According to HSE06, interstitial Ti in zinc-blende GaAs [F-43m] (charge +1, spin 3/2, about Td symmetry) has a net spin on all the As atoms of 0.57 electrons, a net spin on all the Ga atoms of 0.35 electrons and a net spin on all the Ti atoms of 2.08 electrons.